With GGA-PBEsol, we obtain for Ti2Ba3Se6 (I4/mmm) (on the lattice of Ba3Ti2S6) a mean distance to the closest neighbouring atom of 2.575 Å and an average first-shell bond length around the Se site of 2.399 Å.